1. WRu4Al3 (I4/mmm): HSE06 DOS within ~0.4 eV of EF 0.216 states/eV per atom
2. tetragonal Zn4Au3Ba2Ge (P-4m2), neutral Au antisite on the Zn site (Au_Zn) (site 1 of 3), supercell size: 30 atoms: rev-vdW-DF2 DOS within ~0.4 eV of EF 0.450 states/eV per atom
3. tetragonal Ga4Ni3RuY2 (P-4m2), Sn substitutional on Ga (Sn_Ga) (site 2 of 3), 1 out of 16: HSE12s DOS within ~0.4 eV of EF 0.406 states/eV per atom
4. trigonal SnHfS2Te2 (P3m1), neutral Sn antisite on the Hf site (Sn_Hf), supercell size: 24 atoms: optB88-vdW DOS within ~0.4 eV of EF 0.354 states/eV per atom
5. MgIr2 (P63/mmc), neutral Mg-on-Ir antisite (6-fold site), 36-atom cell: HSE06 DOS within ~0.4 eV of EF 0.499 states/eV per atom
6. rhombohedral Co3RuGe3Si (R3), neutral vacant Ge site (Vac_Ge), supercell size: 32 atoms: r²SCAN DOS within ~0.4 eV of EF 0.315 states/eV per atom, spin polarization around the Fermi energy -9.99 %, total magnetic moment per cell 9.952 Bohr magnetons, maximum atom-resolved spin moment 1.346 Bohr magnetons
7. tetragonal Sn2Ag2La (I4/mmm), neutral vacant Sn site (Vac_Sn), supercell size: 25 atoms: LDA DOS within ~0.4 eV of EF 0.383 states/eV per atom
8. orthorhombic CrB4 (Immm), P substitutional on B (P_B), 1 out of 24: r²SCAN DOS within ~0.4 eV of EF 0.143 states/eV per atom
9. triclinic Ni3Si4 (P-1): LDA DOS within ~0.4 eV of EF 0.327 states/eV per atom
10. B2 CuPd (Pm-3m), Ga substitutional on Cu (Ga_Cu), with 6.25% gallium: HLE17 DOS within ~0.4 eV of EF 0.221 states/eV per atom
11. tetragonal Hf8Si (I4/mmm), Zr substitutional on Hf (Zr_Hf) (next to 10 Hf and 2 Si), 1 out of 24: LDA DOS within ~0.4 eV of EF 1.022 states/eV per atom
12. Nb6RhAu (Pm-3), Pt substituting for Au, 1 in 4: vdW-DF-cx DOS within ~0.4 eV of EF 1.042 states/eV per atom
13. Zn2Al7 (P-31m), Cd substituting for Zn, 1 in 6: rMS-RPBEl (remark: doubtful) DOS within ~0.4 eV of EF 0.333 states/eV per atom
14. tetragonal ZnPd5Nb (P4/mmm), Al substitutional on Zn (Al_Zn), 1 out of 4: HSE06 DOS within ~0.4 eV of EF 0.150 states/eV per atom
15. tetragonal Zr5BN4 (I4/m), neutral vacant Zr site (Vac_Zr) (next to 1 B and 5 N), supercell size: 30 atoms: OFR2 DOS within ~0.4 eV of EF 0.232 states/eV per atom
16. monoclinic Mo3WP6As2 (Cm), Te substitutional on P (Te_P) (site 2 of 6), 1 out of 18: r²SCAN DOS within ~0.4 eV of EF 0.175 states/eV per atom
17. D011 Al3Ni, Pt substitutional on Ni (Pt_Ni), 1 out of 8: r²SCAN DOS within ~0.4 eV of EF 0.265 states/eV per atom
18. monoclinic Zn2Cu5CdAu8 (Cm), closely spaced dopants: SOGGA11 DOS within ~0.4 eV of EF 0.310 states/eV per atom
19. monoclinic La6CO5 (C2/m), neutral interstitial H atom (H_i), supercell size: 36 atoms: GGA-PBEsol DOS within ~0.4 eV of EF 0.351 states/eV per atom
20. hexagonal NbTa2N3 (P6_3/mmc), neutral vacant Ta site (Vac_Ta), supercell size: 48 atoms: HSE06 DOS within ~0.4 eV of EF 0.230 states/eV per atom
21. orthorhombic Pt2MoSi3 (Pmc2_1): optB86b-vdW DOS within ~0.4 eV of EF 0.226 states/eV per atom
22. cubic VTl2F6 (Fm-3m), neutral vacant vanadium site (Va_V), supercell size: 36 atoms: GGA-PBEsol DOS within ~0.4 eV of EF 0.393 states/eV per atom, total magnetic moment per cell 0.000 Bohr magnetons, maximum atom-resolved spin moment 0.000 Bohr magnetons
23. tetragonal Sn2AlPt9 (P4/mmm): r²SCAN DOS within ~0.4 eV of EF 0.394 states/eV per atom
24. NiAgCu6 (Pm), neutral B interstitial, 32-atom cell: MS0 DOS within ~0.4 eV of EF 0.375 states/eV per atom